Calculated properties

Zn3Mg3Se2Te4 [Cm, No. 8], on the lattice of Cd3Mg3Se2Te4 | HSE06 | calculated band gap: 2.04 eV
Cu4Al3 [Immm, No. 71] | PBEsol | calculated band gap: 0.00 eV; vs observed: Cu4Al3 (monoclinic): band gap 0 eV (metallic, no gap)
TaMoCN [P3m1], -1% biaxial strain in the (0001) plane | PBEsol | volume: 10.4 Å³/atom
Ta3Ag [Cmmm], at 8 GPa | HSE06 | density of states within about 0.2 eV of the Fermi level: 0.580 states/eV per atom | mean Fermi velocity: 4.988 10⁵ m/s
ordered RuGe0.5Si0.5 [P2_1, No. 4] | r2SCAN+rVV10 | volume: 13.6 Å³/atom
In2GaN3 [Immm] | PET-MAD-S 1.6 (machine-learned potential) (remark: without LO-TO splitting) | highest zone-center phonon frequency: 565 cm-1
YIn3N4 [Pm-3m] | MS2 | density of states within about 0.2 eV of the Fermi level: 0.085 states/eV per atom
TiV2NiSi2 [R-3m, No. 166] | rev-vdW-DF2 | calculated band gap: 0.00 eV
TiSb3P [Pm], +1% uniaxial strain along [010] | PBEsol+DMFT | calculated band gap: 0.00 eV
NaBrF2 [R-3m, No. 166], -2.4% biaxial strain in the (0001) plane | HSE06+BSE | binding energy of the lowest direct exciton: 2.511 eV
NiSiP2 [P-4m2, No. 115] | MS2 (remark: doubtful: it includes the strain energy of another functional's geometry) | formation energy: -0.20 eV/atom
Ir2CoAl4 [P4/mmm, No. 123] | r2SCAN | density of states within about 0.2 eV of the Fermi level: 0.313 states/eV per atom | spin polarisation near the Fermi level: 37.04 % | shear modulus (Hill average): 75.04 GPa | Young's modulus (Hill average): 197.3 GPa | elastic constant C11: 311.2 GPa | elastic constant C12: 78.76 GPa
Mn4Pt2CuAg [C222, No. 21] | PBEsol | density of states within about 0.2 eV of the Fermi level: 0.425 states/eV per atom | spin polarisation near the Fermi level: -0.37 % | largest spin moment on one atom: 3.464 μB
VCrAs2 [Pmc2_1, No. 26] | r2SCAN | bulk modulus: 156 GPa
Li2CaNb2O7 [I4/mmm, No. 139] | GW (G0W0 from r2SCAN) | calculated smallest direct gap: 3.547 eV
BaCaPt [P4/nmm, No. 129] | r2SCAN | elastic constant C44: 9.07 GPa | Poisson's ratio (Hill average): 0.354 | longitudinal speed of sound in a polycrystal: 2.818 km/s | transverse speed of sound in a polycrystal: 1.339 km/s | elastic Debye temperature: 142.2 K